DFT results

La2PdCuGe2 in P-6m2 (at 3 GPa) was studied in PBEsol (remark: without LO-TO splitting), where its maximum zone-center phonon frequency (no LO-TO splitting) equals 243 1/cm.